First-principles data

MgAg₂SiSSe₃ (Cm) by r2SCAN => calculated smallest valence-to-conduction band gap at the same k-point 1.422 eV
Hf2ReS3Se3 (Cm) by HSE06 => electronic density of states near the Fermi level (within about 0.2 eV) 0.104 states/eV per atom